Computed values

AuBa2CuSb2 [P-6m2] by r2SCAN+rVV10 → calculated E_gap 0.00 eV
KO6PuTi [P-31c] by r2SCAN+U → electron occupation of the 3p subshell per potassium atom 6.0, K 3p-band center vs. VBM (occupied states) -10.72 eV, electron occupation of the 6d subshell per plutonium atom 1.5, Pu 6d-band center vs. VBM (occupied states) -3.44 eV, electron occupation of the 5f subshell per plutonium atom 4.7, Pu 5f-band center vs. VBM (occupied states) -1.89 eV